Calculated properties

Task: estimate the DFT-r2SCAN result for NaAc2TaO6 (space group P21/c).
Answer: electron effective mass 2.50 m_e

Task: estimate the r2SCAN+rVV10 result for CaAg2GeSe4 (space group I222).
Answer: electron effective mass 0.32 m_e